Computed values

Q: What does DFT-PBEsol give for CsK2AsO4 [I-42m] (remark: doubtful)?
A: The hole mass (harmonic mean over directions) is 3.326 m_e.